Computed values

compound, system, theory, Bader charge of In (ground state) [e], change in the Bader charge of In (from the perfect crystal) [e]
cubic In₂O₃, "complex of an interstitial hydrogen atom and an oxygen interstitial (Hᵢ–Oᵢ), charge +1, atom: In with 7 O at 2.12 to 2.35 Å, 2.2 Å from the defect", DFT (r2SCAN), 1.96, 0.03